* Ca2Ir4Ga3Sn (P-4m2): r2SCAN+SOC DOS within ~0.4 eV of EF 0.415 states/eV per atom